Calculated properties

TASK predicts that delta-Pd2Al3 (space group P-3m1) (remark: not checked against measurements) has a Fermi surface area summed over both spins of 20.4 Å⁻², a mean Fermi velocity of 11.1 ×10⁵ m/s and a density of states at the Fermi level of 0.198 states/(eV atom).